{"compound": "Si (silicon)", "system": "complex formed by substitutional carbon and substitutional sulfur (C_Si–S_Si), charge 0, C3v symmetry, atom: the defect's S, with 3 Si as neighbours", "method": "r2SCAN", "highest single-atom vibrational wavenumber with all other atoms frozen [cm⁻¹]": 287, "ν̃_E (intermediate-stiffness axis, all other atoms fixed) [cm⁻¹]": 286, "ν̃_E (softest axis, all other atoms fixed) [cm⁻¹]": 205}
{"compound": "substitutional Sn at the Co site 4.1 Å below the Al/Co-terminated CoAl(110) surface", "method": "rev-vdW-DF2", "remark": "this method missed its lab check on pure metals", "substitution energy (Sn taken from solid α-Sn, Co returned to ferromagnetic solid Co) [eV]": 3.98}
{"compound": "amorphous In-Ga-Zn oxide (In:Ga:Zn = 5:1:3)", "system": "O atom (bonded to 2 In and 1 Ga; 2.85 Å from the defect) at an O vacancy (charge +2; the missing O was bonded to 2 In and 1 Zn; nearest metals Zn at 2.2 Å, In at 2.3 Å, In at 2.7 Å, Zn at 3.2 Å and In at 3.3 Å)", "method": "r2SCAN", "remark": "not checked against measurements; a learned potential made the glass; without the cell's charged background, about 0.2 eV higher per unit of positive charge; with the core hole its sign may differ", "O 1s binding energy shift in the initial-state approximation, relative to the O mean in the pristine film [eV]": 0.70, "O 1s BE shift (initial state only, same atom, defective minus pristine) [eV]": 0.45}
{"compound": "acid–base equilibrium [Ni(NH3)(H2O)5]²⁺ ⇌ H⁺ + [Ni(NH3)(OH)(H2O)4]⁺ in aqueous medium", "method": "ωB97M-V/SMD//B3LYP-D4 with 12 explicit outer waters", "remark": "this method missed its lab check; the method's mean absolute error on like measurements is 1.6 log units", "acid ionization constant (pK_a) at 25 °C": 8.1, "ΔG°_rxn(25 °C) [kJ/mol]": 46.4}
{"compound": "AlN (aluminum nitride)", "system": "complex formed by zinc on the aluminum site and a nitrogen monovacancy (Zn_Al–V_N), charge 0, atom: Al with 3 N at 1.87 to 1.88 Å, 1.9 Å from the defect", "method": "HSE06 ΔSCF on r2SCAN geometries", "remark": "such values missed their lab check, which had only other elements", "Al 2p XPS chemical shift relative to the defect-free host [eV]": 0.32}
{"compound": "an extra Bi atom in fluorosilicate glass (SiOF) with 7% F", "system": "mean over cells' lowest sites", "method": "r2SCAN+rVV10 on r2SCAN geometries", "remark": "not checked against measurements; the glass is a bond-switching model", "(+2/+1) level relative to the valence band maximum [eV]": 1.62, "(+1/0) level relative to the valence band maximum [eV]": 3.09, "(0/-1) level relative to the valence band maximum [eV]": 5.78}
{"compound": "CoSi2 (cobalt disilicide)", "space_group": "Fm-3m", "system": "solute Au atoms, rich limits set by the pure elements or spontaneous vacancies, ignoring other compounds", "method": "PBEsol on r2SCAN geometries", "remark": "not checked against measurements; a lower, disordered structure isn't counted; this route is in doubt", "activation energy for interstitial diffusion at equilibrium under Co-rich conditions, referenced to the most stable site [eV]": 3.11, "activation energy for interstitial diffusion at equilibrium under Si-rich conditions, referenced to the most stable site [eV]": 4.16}
{"compound": "Rh (rhodium)", "space_group": "Fm-3m", "system": "suspended (100)-oriented film, 0.95 nm in thickness,, 5 atomic layers", "method": "r2SCAN", "remark": "this method missed its lab check on elements' work functions", "Φ [eV]": 5.12}